| Crystal | Symmetry | System | Method | Remark | Result | measured |
|---|---|---|---|---|---|---|
| Ga5AlP6 | C222, #21 | (001) biaxial strain, ε = -2.4% | PBEsol+D3(BJ) | - | volume 19.6 Å^3/atom | - |
| ordered Hf1.5Zr0.5N | Amm2, #38 | - | PBEsol | - | volume 15.3 Å^3/atom | - |
| ordered Si1.5Ge1.5N4 | Pm, #6 | (001) biaxial strain, ε = -1.5% | MACE-MPA-0 (machine-learned potential) | - | strain energy per atom 6.491 meV/atom; average in-plane stress (σxx + σyy)/2 (tensile > 0) -6.121 GPa | - |
| CdHg2Zn3O6 | Cm, #8 | (100) biaxial strain, ε = -1.5% | PET-OMat-S (machine-learned potential) | - | strain energy per atom 2.229 meV/atom; average in-plane stress (σxx + σyy)/2 (tensile > 0) -1.576 GPa | - |
| Ga2S2Se | Imm2, #44 | +2.4% biaxial strain in (100), no Poisson relaxation | PBE | without LO-TO splitting | top zone-centre optical mode 323 1/cm | - |
| ScGaN2 | P3m1 | - | HSE06 | - | calculated minimum direct energy gap 3.303 eV | - |
| LiGa2 | P6/mmm | - | PBEsol | - | C44 9.94 GPa; νH 0.322; isotropic aggregate VP 3.989 km s⁻¹; polycrystalline transverse sound velocity 2.044 km s⁻¹; Debye temperature from elastic constants 265.8 K | - |
| Fe3Co2Pd5 | C2/m, #12 | - | WC | - | total magnetic moment per atom 1.45 μ_B/atom | - |
| MnRu3 | P4/mmm, #123 | cell parameters taken from MnNi3 | PBEsol | - | total magnetic moment per atom 0.00 μ_B/atom | - |
| PdNiB2 | Pmn2_1, #31 | - | PBEsol | - | ΔEf -0.16 eV per atom | - |
| YScGa2N4 | R-3m, #166 | - | PBEsol | - | Debye temperature from elastic constants 516.8 K | - |
| Sr2PbZr3O9 | P4/mmm, #123 | at p = 4 GPa | PET-OMat-S (machine-learned potential) | - | volume 14.2 Å^3/atom | - |
| Sr2HfTiO6 | I4/m, #87 | - | PBE | - | volume 13.1 Å^3/atom | - |
| NbSbO5 | Cc, #9 | - | MACE-MPA-0 (machine-learned potential) | - | volume 12.4 Å^3/atom | - |
| MgZnSeTe | Pmm2, #25 | - | PBEsol | - | volume 27.2 Å^3/atom | - |
| zinc-blende ZnSe | F-43m | +3% biaxial strain in the (001) plane, other dimensions held | GW (G0W0@PBE) | - | calculated E_gap 2.01 eV | unstrained ZnSe (zincblende, F-43m): band gap = 2.67 eV |
| body-centered cubic Mg | - | - | PBEsol | - | D(E) averaged from about 0.2 eV below to about 0.2 eV above EF 0.424 states/eV per atom; Fermi-surface average of vF 11.27 10⁵ m/s; C11 35.26 GPa; C12 37.71 GPa; C44 31.95 GPa | - |
| Cu2GaScO4 | P-3m1, #164 | - | PBEsol | - | volume 11.8 Å^3/atom | - |
| TaVS5 | Pmm2, #25 | at p = 3 GPa | LDA | - | total magnetic moment per atom 0.02 μ_B/atom | - |
| Ga6NP5 | C222 | - | SevenNet-0 (machine-learned potential) | - | Debye temperature from elastic constants 332.2 K | - |
| NbOSe | - | sheet | PBEsol | - | lattice parameter along the a axis 3.182 Å; avg. NN distance rNN 2.250 Å; vertical height h between the lowest and highest atoms 2.799 Å | - |
| NbS | P-6m2 | - | PBEsol | - | B0 199 GPa | - |
| cubic perovskite SrZrO3 | - | input symmetry: Pmmm, pressure: 5 GPa | MACE-MPA-0 (machine-learned potential) | - | H − H(Pm-3m) 0.00 meV/atom | - |
| zincblende BP | F-43m, #216 | - | PBEsol | - | mean electronic dielectric constant ε∞ 9.302; polarization-averaged long-wavelength refractive index 3.050; Δn (ne − no) 0.000 | electronic permittivity = 8.2 (zinc-blende), refractive index = 3.34 (at 458 nm, 298 K, Brewster angle) |